* Al2Cu(010) surface (P21/m, monoclinic), t_film = 8.4 Å: BEEF-vdW (remark: doubtful: it includes the strain energy of another functional's geometry) surface energy γ 1.06 J m-2
* V2RhPd2 (I4/mmm), (110) surface, 5.7 Å film: r2SCAN meta-GGA surface energy γ 2.39 J m-2
* CaMgBi (I4/mmm), (100) surface, 9.0 Å film: PET-OMat-S (machine-learned potential) surface energy γ 0.62 J m-2
* Y4ScAu5 (P4/mmm), (110) surface, 9.9 Å film: r2SCAN meta-GGA surface energy γ 1.09 J m-2
* Pb3Zn2S5(010) surface (C2/m, monoclinic), t_film = 8.2 Å: HSE06 hybrid DFT surface energy γ 0.15 J m-2
* Y3RhPd2InSn2(110) surface (Amm2, orthorhombic), t_film = 3.6 Å: HSE06 hybrid DFT (remark: doubtful: it includes the strain energy of another functional's geometry) surface energy γ 1.26 J m-2
* Pb3S2Te(010) surface (C2/c, monoclinic), t_film = 6.5 Å: BLYP (remark: doubtful: it includes the strain energy of another functional's geometry) surface energy γ 0.28 J m-2
* Sr2Si (distrontium silicide) (Pnma, orthorhombic), (110) facet, t_film = 8.6 Å: rSCAN (remark: doubtful: it includes the strain energy of another functional's geometry) surface energy γ 0.62 J m-2